Simulation summary

SG4 predicts that Li2H6S3O (Cm) has a mean electron effective mass of 0.58 electron masses.

optB88-vdW gives a freestanding sheet of rhombohedral LuOBr (R-3m) (number of layers: 2) a mean electron effective mass of 0.91 electron masses.

optB88-vdW predicts that monoclinic Zr2Hf3SSe9 (Cm) (remark: doubtful) has a mean electron effective mass of 0.50 electron masses.

PBEsol gives monoclinic BiGdO4 (P2_1/c) a mean electron effective mass of 0.39 electron masses.

r2SCAN gives Mg2Cd2Zn4Te3Se5 (Pm) a mean electron effective mass of 0.13 electron masses.

HSE06+D3 predicts that a sheet of Li2TeCl6 (P-31m) (2 layers) has a mean electron effective mass of 0.99 electron masses.

HSE06+D3 predicts that CaOCl (C2/m) has a mean electron effective mass of 1.20 electron masses.

PBEsol gives orthorhombic Ni3Fr2Te4 (Fmmm) a mean electron effective mass of 0.71 electron masses.